First-principles data

We ran DFT-PBEsol on TaRuN (P4/nmm) and found that its density of states within about 0.4 eV of the Fermi energy is 0.697 states/eV per atom.

When monoclinic C3 Ge3 Pb1 Si5 (Cm) is calculated with PET-MAD-S 1.6 (machine-learned potential), the shear sound speed (polycrystalline) is 3.478 km s⁻¹ and the ΘD (elastic) is 450.5 K.

When a (001) slab of molybdenum germanide (MoGe2) (thickness ≈ 12 Å, Si substituted for the outermost Ge) is calculated with DFT-PBE, the work function Φ is 4.42 eV.

We ran DFT-PBE on a neutral Al vacancy in SrCaAl2O6 (P4/mmm) (30-atom cell) (remark: doubtful) and found that its density of states within about 0.4 eV of the Fermi energy is 0.378 states/eV per atom.

When a S-for-Se substitution in tetragonal copper thallium selenide (Cu2TlSe2) (I4/mmm) (x_S = 25%) is calculated with DFT (LDA), the density of states within about 0.4 eV of the Fermi energy is 0.509 states/eV per atom.

When a Sn-for-Sb substitution in trigonal As1 Ga1 In1 Sb1 (P3m1) (site fraction 1/9) is calculated with PBE+D3(BJ) (remark: doubtful: it includes the strain energy of another functional's geometry), the energy of substitution is 0.63 eV.

We ran DFT-PBEsol on a vanadium-for-Ti substitution (site 1 of 2) in orthorhombic hafnium tungsten titanium oxide (HfWTi2O8) (Pmm2) (site fraction 1/4) (remark: doubtful) and found that its density of states within about 0.4 eV of the Fermi energy is 0.372 states/eV per atom, its spin polarization near EF is 43.27 %, its net μ_spin per cell is 3.901 μ_B and its maximum local spin moment is 1.109 μ_B.

When the (110) surface of half-Heusler ScPdSb (F-43m) (4.4 Å film) is calculated with DFT-PBEsol, the valence band maximum below the vacuum level is 4.04 eV.

We ran DFT-r2SCAN on P substituting for Si (site 5 of 6) in MoSi3C4 (Cm) (1 in 12) and found that its energy of substitution is 1.16 eV.

When tetragonal ordered Al0.5Ga0.5P (P-4m2) is calculated with PBEsol+D3 (remark: doubtful: it includes the strain energy of another functional's geometry), the enthalpy of mixing ΔH_mix from the F-43m end members AlP and GaP is 4.309 meV atom⁻¹.

When a (0001)-oriented Na3As-type Rb3Sb surface (22.3 Å thin film) is calculated with DFT-PBEsol, the electron affinity χ is 1.92 eV. Measurements on Rb3Sb (cubic) find an electron affinity of 1.2 eV (p-type).

When Rh2CdPbGe2 (Cm) is calculated with DFT-PBE, the formation enthalpy is -0.13 eV/atom.

We ran DFT-PBE on Sn2TiSiO8 (Immm) and found that its CBM effective mass is 1.28 m₀.

When Cu substituting for Co in Li2CoCl4 (Cmmm) (1 in 4) is calculated with MACE-MPA-0 (machine-learned potential), the energy of substitution is 0.21 eV.

We ran DFT-PBE on rhombohedral copper aluminum titanium oxide (CuAlTi2O6) (R3) and found that its bulk modulus is 186 GPa.

We ran HSE06@PBE on a nanosheet of monoclinic Ca1 Cd1 H4 O4 (P2/m) (2L) and found that its computed minimum direct band gap is 4.432 eV.

When the (010) surface of SnS (Pnma) (8.0 Å film) is calculated with DFT-PBE, the valence band maximum below the vacuum level is 5.09 eV. When SnS (Pnma) is measured, the ionisation energy is 4.71 eV (single crystal, 300 K, XPS).

When a (110)-oriented chalcopyrite CuInS2 surface (I-42d) (5.8 Å thin film) is calculated with DFT-r2SCAN, the computed E_gap is 1.21 eV. Experimentally, bulk CuInS2 (I-42d) has a band gap of 1.53 eV (bulk).

When a Pt-for-Ni substitution in rhombohedral intermetallic NiAl (R-3m) (biaxially strained by +1.6% in the (0001) plane ({111} in cubic notation), substituted fraction 1/16) is calculated with DFT-PBEsol, the density of states within about 0.4 eV of the Fermi energy is 0.488 states/eV per atom.

When rhombohedral yttrium scandium chloride (YScCl6) (R3) is calculated with DFT-PBE (remark: doubtful), the CBM effective mass is 3.92 m₀.

When a (010)-oriented orthorhombic ordered Sn0.125Si0.875 surface (Cmm2) (19.0 Å layer with hydrogen surface passivation) is calculated with DFT-PBEsol, the valence band maximum below the vacuum level is 4.24 eV.

When the (11-20) surface plane of rhombohedral cesium bismuth fluoride (CsBiF6) (R-3) (8.0 Å thin film) is calculated with DFT-PBE, the computed minimum direct band gap is 3.174 eV.

When a neutral Al-site vacancy in wurtzite AlN (36-atom supercell at +1% equibiaxial strain parallel to (0001), Al-rich growth conditions) is calculated with MACE-MPA-0 (machine-learned potential), the defect formation enthalpy ΔHf is 8.35 eV.

We ran MACE-MPA-0+D3(BJ) (machine-learned potential) on GaAlO3 (R-3) and found that its volume is 9.2 Å³ per atom.

We ran DFT-PBE on a Ba-for-K substitution in cubic potassium sodium titanium fluoride (KNaTiF6) (F-43m) (site fraction 1/4) and found that its net μ_spin per cell is 1 μ_B and its maximum local spin moment is 0.183 μ_B.

When a (110) slab of Mg1 N2 Si1 (thickness t ≈ 10 Å (ordered-cell indices), Be substitution at the outermost Mg sites) is calculated with DFT-PBE, the electron affinity χ is 3.46 eV.

We ran DFT-r2SCAN on a neutral Bi-site vacancy in cubic intermetallic KBi2 (Fd-3m) (Bi-rich limit, 24-atom supercell) (remark: doubtful: the k-mesh, or the interpolation on it, may be too coarse) and found that its defect formation enthalpy ΔHf is 0.84 eV.

When the (110) surface plane of orthorhombic yttrium aluminum nitride (YAl2N3) (Cmc21) (15.0 Å thin film) is calculated with HSE06@PBE, the computed minimum direct band gap is 3.175 eV.

When a (11-20)-oriented trigonal Al1 B1 N2 surface (P3m1) (5.7 Å thin film) is calculated with DFT-HSE06, the electron affinity χ is 2.26 eV.

When cubic ordered NiAl0.75In0.25 (Im-3m) is calculated with LDA (VWN), the density of states within about 0.4 eV of the Fermi energy is 0.455 states/eV per atom.

When orthorhombic niobium titanium oxide (NbTiO4) (Cmmm) is calculated with DFT-PBEsol, the volume is 11.0 Å³ per atom.

We ran LAK on P substituting for Si (next to 4 Si) in Sn2GeSi5 (R3m) (1 in 20) and found that its density of states within about 0.4 eV of the Fermi energy is 0.110 states/eV per atom.